Calculated properties

At the r2SCAN level, Cu$_3$Ir [Pmmn] shows a rigidity modulus of 71 GPa and a Young's modulus of 189 GPa. According to HSE06, W$_2$UK$_2$O$_{10}$ [Pnma] has a theoretical E$_{gap}$ of 4.04 eV. According to r2SCAN, SnInO$_2$ [R$\bar{3}$m] has a bulk modulus of 121 GPa. At the r2SCAN level, W$_3$CaLi$_4$O$_{12}$ [P2/c] (remark: with most of the surface rearranged) shows an equilibrium crystal shape (ECS) elongation of 1.5, an equilibrium crystal shape (ECS) flatness of 1.21, a Wulff area ratio A$_{hkl}$/A$_{total}$ for the dominant form of 43 %, a Wulff-averaged surface energy of 0.43 J/m², a formation energy of a 5 nm nanoparticle of -2.488 eV/atom and a sphericity Ψ of the equilibrium particle shape of 0.82.